First-principles data

compound	space group	case	theory	result
ScCdGa	P$\bar{6}$m2	-	r²SCAN	density of states N(E) averaged over approximately E$_{F}$ ± 0.2 eV 0.609 states/eV per atom; Fermi velocity averaged over the Fermi surface 5.001 10⁵ m/s; orientationally averaged unscreened plasma frequency 4.786 eV; in-plane Drude plasma frequency 4.537 eV; bare c-axis plasma frequency ω$_{p}$,c 5.247 eV; direction-averaged ρλ 12.50 10⁻¹⁶ Ω m²
Y$_{3}$Ir$_{2}$Au	P4/mmm	-	HSE	calculated band gap 0.00 eV
ordered ZnSe$_{0.25}$Te$_{0.75}$	P4/mmm	-	r²SCAN	calculated density 6.686 g cm⁻³; mean distance to the closest neighbouring atom 2.723 Å; a 3.977 Å; cell parameter along the c axis 11.36 Å; mean distance between the zinc site and the 6 closest atoms 2.822 Å
TiNbNi$_{2}$Zn$_{2}$	P$\bar{3}$m1	external pressure of 10 GPa	GGA-PBEsol	lowest Γ-point phonon frequency excluding acoustic modes (imaginary reported as negative) 107.3 cm^-1
ZrTiC	Pmmn	-	GGA-PBEsol	atomic volume 14.9 Å³/atom
Ni$_{4}$N	Pm$\bar{3}$m	-	r²SCAN	atomic volume 10.1 Å³/atom
PbZn$_{3}$SSe$_{3}$	Pmm2	-	GGA-PBEsol	atomic volume 24.7 Å³/atom
ordered Cs$_{0.5}$Rb$_{0.5}$ZnBi	P$\bar{3}$m1	-	PBEsol+D3(BJ)	calculated band gap 0.00 eV
ZrGa2-type TiAl$_{2}$	-	-	GGA-PBEsol	lowest Γ-point phonon frequency excluding acoustic modes (imaginary reported as negative) 220.7 cm^-1
Mg$_{3}$Hf$_{2}$ZrPd$_{6}$	Immm	-	PET-OMAD-S (machine-learned potential)	heat of formation -0.72 eV per atom
Ga2CrN3	C2/m	-	PBE0	maximum local spin moment 2.665 μB
RbNa$_{2}$SbO$_{4}$	I$\bar{4}$2m	-	r²SCAN	lowest Γ-point phonon frequency excluding acoustic modes (imaginary reported as negative) 102.0 cm^-1; ε$_{∞}$ (isotropic average) 2.704; polarization-averaged long-wavelength refractive index 1.644; double refraction (n$_{e}$ − n$_{o}$) 0.017